Task: estimate the PBE result for a (110)-oriented slab of PbSe (thickness ≈ 15 Å, Cd substituted for the outermost Pb) (remark: doubtful: the gap is so narrow that the bands may be crossed or inverted).
Answer: calculated direct band gap 0.499 eV

Task: estimate the rev-vdW-DF2 result for the (010) TiPdSi$_2$ surface in P2$_1$/m (7.0 Å thick film) (remark: doubtful: it includes the strain energy of another functional's geometry).
Answer: surface energy per unit area 1.58 J/m^2

Task: estimate the PBE+D3(BJ) result for a neutral missing Te atom (VTe) (site 1 of 8) in W$_3$MoTe$_8$ in Pm (periodic cell with 24 atoms).
Answer: mean outward NN displacement Δr around the defect 0.130 Å and displacement d$_{max}$ of the most displaced host atom 0.316 Å

Task: estimate the PBE+D3(BJ) result for the (0001) BaPb$_3$ surface in R$\bar{3}$m (5.7 Å thick film) (remark: doubtful: it includes the strain energy of another functional's geometry).
Answer: surface energy per unit area 0.51 J/m^2

Task: estimate the revPBE result for Cu$_3$AgCl$_4$ in P$\bar{4}$3m.
Answer: incompressibility 42 GPa

Task: estimate the RPBE result for Se substituting for Sb in GaAlSb2 in P-4m2 (1 in 16) (remark: doubtful: it includes the strain energy of another functional's geometry).
Answer: substitution energy -0.38 eV

Task: estimate the WC result for the (100) rutile WO$_2$ surface in P4$_2$/mnm (5.0 Å thick film).
Answer: DOS near E$_F$ (about ±0.2 eV) 0.519 states/eV per atom

Q: What does PBEsol give for a neutral missing Si atom (VSi) (site 1 of 6) in ZrTi$_3$Si$_8$ in Cm (periodic cell with 24 atoms)?
A: The DOS near E$_F$ (about ±0.4 eV) is 0.337 states/eV per atom.